Calculated properties

the reaction Ru(EtCp)(dmpd)* → Ru(dmpd)* + (EtCp)* on Ru(0001), dmpd: 2,4-dimethylpentadienyl
functional: optB88-vdW//rev-vdW-DF2
remark: the same calculation in rev-vdW-DF2 missed its lab check; an adsorbed state has a lower form, perhaps behind a barrier; a lower path, on which other bonds change too, may exist; DFT didn't follow the whole path; the saddle is mainly another motion than the bond's breaking
activation barrier from the adsorbed reactant: 0.98 eV

loss of a C atom from CHCH(C)O* to the Mo(111) surface, leaving CHCHO* + C*
functional: RPBE//rev-vdW-DF2
activation barrier from the adsorbed reactant: 0.90 eV